transition-state theory on r2SCAN+rVV10 predicts that the etch step (*Si)SiF3 + HCl(g) → *SiH + SiClF3(g) (HCl breaking the last Si-Si back bond; once the site has reacted with 2 HF) on (110)-oriented silicon in which every top surface atom carries one H atom (in-plane cell area of 1.25 nm²) (remark: this method missed its lab check on barriers; a lower path may exist) has a log10 reaction rate (s⁻¹ per free site, from gas, 1 Torr, 25 °C) of -38.8, a log10 reaction rate (s⁻¹ per free site, from gas, 1 Torr, 250 °C) of -21.1, a log10 reaction rate (s⁻¹ per free site, from gas, 1 Torr, 600 °C) of -11.4, a log10 of the elementary-step rate constant in s⁻¹ from the adsorbed state at T = 25 °C of -32.5 and a log10 of the elementary-step rate constant in s⁻¹ from the adsorbed state at T = 250 °C of -13.8. transition-state theory on HSE06-D3(BJ)//r2SCAN+rVV10 predicts that the reaction N-H* + SiBr4 → N-SiBr3* + HBr (first ligand exchange) on NH2/NH-terminated β-Si3N4(0001) (6.0 and 6.0 nm⁻², respectively) (simulation cell of area 1.50 nm²) (remark: r2SCAN+rVV10 missed its lab check on barriers) has a log10 reaction rate (s⁻¹ per free site, from the gas, 1 Torr, 100 °C) of 2.9, a log10 reaction rate (s⁻¹ per free site, from the gas, 1 Torr, 200 °C) of 2.3, a log10 reaction rate (s⁻¹ per free site, from the gas, 1 Torr, 300 °C) of 1.9, a log10 reaction rate (s⁻¹ per free site, from the gas, 1 Torr, 400 °C) of 1.7, a log10 surface reaction rate constant (s⁻¹, from the adsorbed state, 100 °C) of 7.8 and a log10 surface reaction rate constant (s⁻¹, from the adsorbed state, 200 °C) of 8.7. transition-state theory on HSE06-D3(BJ)//r2SCAN+rVV10 gives the reaction SiHCl3(g) + H* → SiHCl2* + HCl(g) (exchange with a surface group; the two bonds swap partners) at a surface Ge atom on Ge(001) surface with a 2×1 surface unit cell and H termination (surface supercell of 2.56 nm²) (remark: not checked against measurements) a base-10 logarithm of the per-site rate (s⁻¹, per free site) of barrier crossing from the gas at 1 Torr and 300 °C of -9.3, a base-10 logarithm of the per-site rate (s⁻¹, per free site) of barrier crossing from the gas at 1 Torr and 400 °C of -7.5, a base-10 logarithm of the per-site rate (s⁻¹, per free site) of barrier crossing from the gas at 1 Torr and 500 °C of -6.2, a log10 k_ads→TS (k in s⁻¹) at 300 °C of -1.7, a log10 k_ads→TS (k in s⁻¹) at 400 °C of 0.5 and a log10 k_ads→TS (k in s⁻¹) at 500 °C of 2.1. transition-state theory on HSE06-D3(BJ)//r2SCAN+rVV10 predicts that the reaction O-SiH2(NEt2)* + O3 → O-SiH2(NEtCHMe-OOOH)* (oxidant's insertion; following O-H* + SiH2(NEt2)2 → O-SiH2(NEt2)* + HNEt2; the grafted Si is bonded to one O of the surface) on α-cristobalite SiO2(101) terminated by 4.9 non-geminal single silanol groups per nm² (surface supercell of 1.63 nm²) (remark: not checked against measurements; one determinant describes ozone poorly; other bonds change too) has a base-10 logarithm of the per-site rate (s⁻¹, per free site) of barrier crossing from the gas at 1 Torr and 100 °C of 0.2, a base-10 logarithm of the per-site rate (s⁻¹, per free site) of barrier crossing from the gas at 1 Torr and 200 °C of 0.4, a base-10 logarithm of the per-site rate (s⁻¹, per free site) of barrier crossing from the gas at 1 Torr and 300 °C of 0.5 and a base-10 logarithm of the per-site rate (s⁻¹, per free site) of barrier crossing from the gas at 1 Torr and 400 °C of 0.7. transition-state theory on r2SCAN+rVV10 predicts that the etch step CH3F(g) → CH3 (on 1 Au) + F (on 2 Au) (CH3F breaking its C-F bond) on bare Au(111) surface (cell area 1.16 nm²) (remark: not checked against measurements; a structure isn't fully relaxed) has a log10 of the rate per empty site in s⁻¹ for gas-phase reactant at 1 Torr crossing the barrier at 25 °C of -27.0, a log10 of the rate per empty site in s⁻¹ for gas-phase reactant at 1 Torr crossing the barrier at 250 °C of -13.8, a log10 of the rate per empty site in s⁻¹ for gas-phase reactant at 1 Torr crossing the barrier at 600 °C of -6.5, a log10 k_ads→TS (s⁻¹) at 25 °C, adsorbed state as reactant of -21.7, a log10 k_ads→TS (s⁻¹) at 250 °C, adsorbed state as reactant of -7.1 and a log10 k_ads→TS (s⁻¹) at 600 °C, adsorbed state as reactant of 0.7. transition-state theory on RPBE//r2SCAN+rVV10 predicts that the reaction AsH3(g) → AsH2* + H* (dissociative adsorption; AsH2 goes to the Al rest atom and H to the Al adatom) at an adatom and the nearest rest atom (bare Al and bare Al) on clean 2×2-reconstructed AlN(0001) with aluminum adatoms (simulation cell of area 1.00 nm²) (remark: r2SCAN+rVV10 missed its lab check on barriers; one fragment hasn't reached its own site) has a log10 reaction rate (s⁻¹ per free site, from the gas, 1 Torr, 1100 °C) of 2.1, a log10 reaction rate (s⁻¹ per free site, from the gas, 1 Torr, 1350 °C) of 2.2, a log10 reaction rate (s⁻¹ per free site, from the gas, 1 Torr, 1600 °C) of 2.4 and a log10 surface reaction rate constant (s⁻¹, from the adsorbed state, 1100 °C) of 11.5. transition-state theory on HSE06-D3(BJ)//r2SCAN+rVV10 with a ωB97M-V cluster correction predicts that the reaction GaCH3(g) + H* → GaH(CH3)* (insertion in a surface bond) at a surface Ge atom next to Ge on (001)-oriented silicon with a chemisorbed hydrogen adlayer (2×1 reconstruction) (simulation cell of area 2.36 nm²) (remark: not checked against measurements) has a log10 reaction rate (s⁻¹ per free site, from the gas, 1 Torr, 400 °C) of -3.2, a log10 reaction rate (s⁻¹ per free site, from the gas, 1 Torr, 600 °C) of -1.8, a log10 reaction rate (s⁻¹ per free site, from the gas, 1 Torr, 800 °C) of -0.9, a log10 reaction rate (s⁻¹ per free site, from the gas, 1 Torr, 1000 °C) of -0.3, a log10 surface reaction rate constant (s⁻¹, from the adsorbed state, 400 °C) of 3.3 and a log10 surface reaction rate constant (s⁻¹, from the adsorbed state, 600 °C) of 5.3. transition-state theory on r2SCAN+rVV10 gives the etch step *AsH + HCl(g) → Cl (on 1 Ga) + *AsH-H (HCl splitting its H-Cl bond; once the site has reacted with 1 HCl) on clean GaAs(110) (in-plane cell area of 1.35 nm²) (remark: not checked against measurements; a barrierless path may exist) a log10 reaction rate (s⁻¹ per free site, from gas, 1 Torr, 250 °C) of 2.4, a log10 reaction rate (s⁻¹ per free site, from gas, 1 Torr, 600 °C) of 2.7, a log10 of the elementary-step rate constant in s⁻¹ from the adsorbed state at T = 25 °C of -0.7, a log10 of the elementary-step rate constant in s⁻¹ from the adsorbed state at T = 250 °C of 5.3 and a log10 of the elementary-step rate constant in s⁻¹ from the adsorbed state at T = 600 °C of 8.5. transition-state theory on rev-vdW-DF2//r2SCAN+rVV10 predicts that the reaction PH3(g) + CH3* → PH2* + CH4(g) (exchange with a surface group; the molecule's H atom bonds to the surface group's C atom, and the rest of the molecule stays on the surface) at a surface In atom on InAs (110) surface, otherwise clean (neighbouring As site occupied by H, cell area 1.57 nm²) (remark: not checked against measurements) has a base-10 logarithm of the per-site rate (s⁻¹, per free site) of barrier crossing from the gas at 1 Torr and 400 °C of -1.4, a base-10 logarithm of the per-site rate (s⁻¹, per free site) of barrier crossing from the gas at 1 Torr and 550 °C of -0.8, a base-10 logarithm of the per-site rate (s⁻¹, per free site) of barrier crossing from the gas at 1 Torr and 700 °C of -0.3, a log10 k_ads→TS (k in s⁻¹) at 400 °C of 4.5, a log10 k_ads→TS (k in s⁻¹) at 550 °C of 5.8 and a log10 k_ads→TS (k in s⁻¹) at 700 °C of 6.7. transition-state theory on RPBE//r2SCAN+rVV10 gives the ligand transfer F* + SiH4 → H* + SiH3F, which hands H to a top Hf atom (originally bonded to 5 F and 3 O) on F-covered monoclinic HfO2(-111), 18.3 F atoms/nm² (cell area 1.31 nm²) (remark: r2SCAN+rVV10 missed its lab check on barriers; the starting site has a lower form; the surface is metastable, as it has a lower form) a log10 of the rate per empty site in s⁻¹ for gas-phase reactant at 1 Torr crossing the barrier at 150 °C of -16.5, a log10 of the rate per empty site in s⁻¹ for gas-phase reactant at 1 Torr crossing the barrier at 250 °C of -12.9 and a log10 of the rate per empty site in s⁻¹ for gas-phase reactant at 1 Torr crossing the barrier at 350 °C of -10.5. transition-state theory on HSE06-D3(BJ)//r2SCAN+rVV10 predicts that the reaction O-Zr(NMe2)3* + H2O → O-Zr(NMe2)2(OH)* + HNMe2 (co-reactant's ligand exchange; following O-H* + Zr(NMe2)4 → O-Zr(NMe2)3* + HNMe2; the grafted Zr is bonded to two O and one OH of the surface) on hydroxylated ZrO2(001) of the monoclinic phase, with 7.5 bridging OH groups per nm² (simulation cell of area 1.07 nm²) (remark: r2SCAN+rVV10 missed its lab check on barriers; a higher saddle may lie on the way; a lower path may exist; the barrier may be largely the molecule's release from another site) has a log10 reaction rate (s⁻¹ per free site, from the gas, 1 Torr, 100 °C) of 4.0, a log10 reaction rate (s⁻¹ per free site, from the gas, 1 Torr, 200 °C) of 3.5, a log10 reaction rate (s⁻¹ per free site, from the gas, 1 Torr, 300 °C) of 3.2, a log10 reaction rate (s⁻¹ per free site, from the gas, 1 Torr, 400 °C) of 3.0, a log10 surface reaction rate constant (s⁻¹, from the adsorbed state, 100 °C) of 4.2 and a log10 surface reaction rate constant (s⁻¹, from the adsorbed state, 200 °C) of 6.0. transition-state theory on r2SCAN+rVV10 predicts that the reaction O-Ga(NMe2)2* + H2O → O-Ga(NMe2)(OH)* + HNMe2 (co-reactant's ligand exchange; following O-H* + Ga(NMe2)3 → O-Ga(NMe2)2* + HNMe2; the grafted Ga is bonded to two O of the surface) on bixbyite In2O3(111) with a bridging hydroxyl coverage of 3.4 OH/nm² (surface supercell of 1.78 nm²) (remark: this method missed its lab check on barriers; a higher saddle may lie on the way; the barrier may be largely the molecule's release from another site) has a base-10 logarithm of the per-site rate (s⁻¹, per free site) of barrier crossing from the gas at 1 Torr and 300 °C of 0.1, a base-10 logarithm of the per-site rate (s⁻¹, per free site) of barrier crossing from the gas at 1 Torr and 400 °C of 0.5, a log10 k_ads→TS (k in s⁻¹) at 100 °C of -6.7, a log10 k_ads→TS (k in s⁻¹) at 200 °C of -2.5, a log10 k_ads→TS (k in s⁻¹) at 300 °C of 0.3 and a log10 k_ads→TS (k in s⁻¹) at 400 °C of 2.2. transition-state theory on r2SCAN+rVV10 predicts that the ligand transfer F* + PCl3 → Cl* + PFCl2, which hands Cl to a top Ga atom (originally bonded to 3 F and 2 O) on (010) surface of fluorinated β-Ga2O3, 11.6 F atoms/nm² (cell area 1.37 nm²) (remark: this method missed its lab check on barriers; the surface is metastable, as it has a lower form) has a log10 of the rate per empty site in s⁻¹ for gas-phase reactant at 1 Torr crossing the barrier at 150 °C of 3.4, a log10 of the rate per empty site in s⁻¹ for gas-phase reactant at 1 Torr crossing the barrier at 250 °C of 3.0, a log10 of the rate per empty site in s⁻¹ for gas-phase reactant at 1 Torr crossing the barrier at 350 °C of 2.7, a log10 k_ads→TS (s⁻¹) at 150 °C, adsorbed state as reactant of 5.7, a log10 k_ads→TS (s⁻¹) at 250 °C, adsorbed state as reactant of 7.0 and a log10 k_ads→TS (s⁻¹) at 350 °C, adsorbed state as reactant of 7.9. transition-state theory on RPBE//r2SCAN+rVV10 predicts that the etch step Cl2(g) → Cl (on 1 Ge) + Cl (on 1 O) (Cl2 breaking its Cl-Cl bond) on bare rutile GeO2(110) (1.07 nm² cell) (remark: not checked against measurements; sensitive to the slab's thickness) has a log10 reaction rate (s⁻¹ per free site, from gas, 1 Torr, 25 °C) of -20.8, a log10 reaction rate (s⁻¹ per free site, from gas, 1 Torr, 250 °C) of -11.2 and a log10 reaction rate (s⁻¹ per free site, from gas, 1 Torr, 600 °C) of -6.0. transition-state theory on RPBE//r2SCAN+rVV10 predicts that the ligand transfer O* + SF4 → O-SF3* + F*, which hands F to a top Ni atom (originally bonded to 5 O) on pristine NiO(100) surface (cell area 1.38 nm²) (remark: not checked against measurements; a lower path may exist) has a log10 of the rate per empty site in s⁻¹ for gas-phase reactant at 1 Torr crossing the barrier at 150 °C of -7.2, a log10 of the rate per empty site in s⁻¹ for gas-phase reactant at 1 Torr crossing the barrier at 250 °C of -5.7 and a log10 of the rate per empty site in s⁻¹ for gas-phase reactant at 1 Torr crossing the barrier at 350 °C of -4.7. transition-state theory on rev-vdW-DF2//r2SCAN+rVV10 predicts that the reaction C2H2(g) → C2H2* (addition to dangling bonds; one C atom bonds to the bare site) at a bare C atom on otherwise H-terminated diamond(110) (with H bonded to a neighboring C, cell area 1.07 nm²) (remark: r2SCAN+rVV10 missed its lab check on barriers) has a log10 reaction rate (s⁻¹ per free site, from the gas, 1 Torr, 700 °C) of 1.6, a log10 reaction rate (s⁻¹ per free site, from the gas, 1 Torr, 900 °C) of 1.9 and a log10 reaction rate (s⁻¹ per free site, from the gas, 1 Torr, 1100 °C) of 2.1. transition-state theory on r2SCAN+rVV10 gives the reaction SbH3(g) → SbH2* + H* (dissociative adsorption; SbH2 goes to the Ga atom and H to the P atom) at two bonded surface atoms (bare Ga and bare P) on clean (110)-oriented GaP surface (simulation cell of area 1.25 nm²) (remark: this method missed its lab check on barriers) a log10 reaction rate (s⁻¹ per free site, from the gas, 1 Torr, 400 °C) of 0.1, a log10 reaction rate (s⁻¹ per free site, from the gas, 1 Torr, 550 °C) of 0.7, a log10 reaction rate (s⁻¹ per free site, from the gas, 1 Torr, 700 °C) of 1.0, a log10 surface reaction rate constant (s⁻¹, from the adsorbed state, 400 °C) of 5.7, a log10 surface reaction rate constant (s⁻¹, from the adsorbed state, 550 °C) of 7.1 and a log10 surface reaction rate constant (s⁻¹, from the adsorbed state, 700 °C) of 8.0.